monoclinic AgIn (C2/m) by r2SCAN meta-GGA → plasma energy ħω_p 7.55 eV, root mean square (RMS) electron velocity on the Fermi surface 12.6 ×10⁵ m/s, bulk resistivity × electron mean free path 11.3 ×10⁻¹⁶ Ω m², smallest intraband plasma frequency 7.37 eV, largest principal value of ω_p 7.76 eV, electrical resistivity times electron mean free path (ρ·λ) for transport along the best axis 10.6 ×10⁻¹⁶ Ω m²
monoclinic La₂MnFe₂ (C2/m) by r2SCAN meta-GGA → plasma energy ħω_p 2.08 eV, root mean square (RMS) electron velocity on the Fermi surface 2.17 ×10⁵ m/s, bulk resistivity × electron mean free path 26.7 ×10⁻¹⁶ Ω m², smallest intraband plasma frequency 1.63 eV, largest principal value of ω_p 2.42 eV, electrical resistivity times electron mean free path (ρ·λ) for transport along the best axis 20.1 ×10⁻¹⁶ Ω m²
rhombohedral YbMo₆Se₈ (R-3) by r2SCAN meta-GGA → plasma energy ħω_p 1.10 eV, root mean square (RMS) electron velocity on the Fermi surface 0.96 ×10⁵ m/s, bulk resistivity × electron mean free path 50.1 ×10⁻¹⁶ Ω m², smallest intraband plasma frequency 0.96 eV, largest principal value of ω_p 1.33 eV, electrical resistivity times electron mean free path (ρ·λ) for transport along the best axis 35.1 ×10⁻¹⁶ Ω m²
orthorhombic MoRh₂Ir (Ama2) by r2SCAN meta-GGA → plasma energy ħω_p 4.85 eV, root mean square (RMS) electron velocity on the Fermi surface 4.21 ×10⁵ m/s, bulk resistivity × electron mean free path 9.69 ×10⁻¹⁶ Ω m², smallest intraband plasma frequency 4.49 eV, largest principal value of ω_p 5.14 eV, electrical resistivity times electron mean free path (ρ·λ) for transport along the best axis 8.98 ×10⁻¹⁶ Ω m²